r2SCAN predicts that diffusion of interstitial palladium in titanium disilicide [Cmcm, no. 63] (axes a < c < b) has a Bader charge on Pd in the most stable configuration of -2.40 e, a magnetic moment of the palladium atom in the minimum-energy configuration of 0 Bohr magnetons, a relaxation volume in the lowest-energy state of 25.1 Å^3, a minimum Pd-Si distance in the ground state of 2.22 Å and a minimum Pd-Ti distance in the ground state of 2.80 Å.
r2SCAN gives amorphous Si3N4 with one added Pd atom (charge +2, mean over cells' lowest sites) (remark: a learned potential made the glass; the guest binds to a flaw of the glass in some cells) an electrons lost by Pd according to Bader charge analysis of 0.64 e and a net spin moment of 0.0 Bohr magnetons.
r²SCAN on r²SCAN+rVV10 geometries gives a surface Pd atom (bonded to H and 9 Pd, and to Si of the adsorbate; 0.1 Å above the adsorbate-free surface's top heavy atom) beside reacted SiHCl3 (split into Cl3Si (on Pd) and H (on Pd)) on bare (111)-oriented palladium surface (coverage 0.95 per nm²) (remark: other products may be lower) a ground-state q_Bader(Pd) of -0.09 e and a Pd Bader charge (core-hole state, incl. hole charge) of 0.15 e.
r2SCAN predicts that a palladium substitutional on nitrogen in zirconium nitride [Fm-3m, no. 225] has a QTAIM atomic charge q(Pd) of -1.61 e, a Pd magnetic moment of 0 Bohr magnetons, a relaxation volume of 15.3 Å^3 and a shortest palladium-zirconium distance of 2.50 Å.
r2SCAN predicts that amorphous HfO2 with one added Pd atom (charge -1, mean over cells' lowest sites) (remark: a learned potential made the glass; an electronic state is unsure) has an electrons lost by Pd according to Bader charge analysis of -0.37 e and a net spin moment of 1 Bohr magnetons.
r2SCAN predicts that palladium diffusion via vacancies in platinum dialuminide [Fm-3m, no. 225] (on Al's site, paired with a vacancy of Al) has a Bader charge on Pd in the most stable configuration of -0.96 e, a magnetic moment of the palladium atom in the minimum-energy configuration of 0 Bohr magnetons, a relaxation volume in the lowest-energy state of -8.7 Å^3, a minimum Pd-Al distance in the ground state of 2.59 Å and a minimum Pd-Pt distance in the ground state of 2.87 Å.